DFT results

Within B3LYP-D4/C-PCM with 12 explicit outer waters, the triply charged cation [Ru(NH3)4(H2O)2]³⁺ in water (spin-1/2 octahedral complex) is found to have an average Ru–NH3 bond length of 2.103 Å, an average Ru–Ow bond distance of 2.060 Å, a number of H-bonds donated by the solute to the outer waters of 10 and a number of H-bonds accepted from outer-shell waters of 0.00. Within B3LYP-D4/C-PCM with 12 explicit outer waters, aqueous [Ru(NH3)3(H2O)3]³⁺ (octahedral, doublet) is found to have an average Ru–NH3 bond length of 2.086 Å, an average Ru–Ow bond distance of 2.086 Å, a number of H-bonds donated by the solute to the outer waters of 12 and a number of H-bonds accepted from outer-shell waters of 0.00.